DFT results

non-crystalline HfAl₂O₅, reaction Hf-O + HCl → Hf-Cl + H-O of one molecule with one Hf-O bond, lowest found in a search over such bonds by PBE0-D3(BJ) on r2SCAN+rVV10 geometries (remark: the same calculation in r2SCAN+rVV10 missed its lab check on reaction energies; a learned potential made the glass; the search is unsure in glasses with a metal; the attacked bond doesn't fully break) -> energy change on reaction, starting from the free gas and the gas-free glass (negative when favoured) -0.79 eV
the reaction SiCl3OH* → SiCl3* + OH* on Mo/Si-terminated tetragonal MoSi2(110) by RPBE//rev-vdW-DF2 (remark: not checked against measurements) -> ΔEr (each adsorbed species calculated separately) 0.16 eV
NH₃* + I* → NH₂* + HI* reaction on the θ phase of CuAl₂, (101) surface, Al/Cu-terminated by optB88-vdW//rev-vdW-DF2 (remark: not checked against measurements) -> ΔEr (each adsorbed species calculated separately) 1.29 eV
bare TiN(111), ending in Ti, etch step NF3(g) → 3 F (each on 3 Ti) + N (on 3 Ti) (NF3 breaking its N-F bond), 0.93 nm² cell by RPBE//r2SCAN+rVV10 (remark: not checked against measurements; its electronic state is in doubt; r2SCAN+rVV10's magnetism here may be an artefact) -> energy of reaction, separated reactants to product -14.74 eV
CH₃C(CH₂)CH₃* → CH₃C(CH₂)CH₂* + H* on Hf/N-terminated HfN(100) by optB88-vdW//rev-vdW-DF2 (remark: not checked against measurements) -> ΔEr (each adsorbed species calculated separately) -0.73 eV
elementary step SiF₂N(CH₃)₂(ad) → N(CH₃)₂(ad) + SiF₂(ad) on HfSi(210) terminated by Si atoms (axis order b < c < a) by optB88-vdW//rev-vdW-DF2 (remark: not checked against measurements) -> ΔEr (each adsorbed species calculated separately) 0.63 eV
3C-SiC(001)-2×1 with H on all other surface sites, reaction PH2* → PH* + H* (decomposition of an adsorbed fragment; the group's H moves to a surface Si atom that is bonded to its site) at the two atoms of one dimer (Si-PH2 and bare Si), 1.52 nm² cell by RPBE//r2SCAN+rVV10 (remark: not checked against measurements; the reference surface relaxed to a lower form) -> reaction energy, E(products) − E(reactants) -0.24 eV
Al(CH₃)₃(ads) → Al(CH₃)₂(ads) + CH₃(ads) on Rh(100) by optB88-vdW//rev-vdW-DF2 (remark: this method puts whole depositions too far uphill) -> ΔEr (each adsorbed species calculated separately) -0.20 eV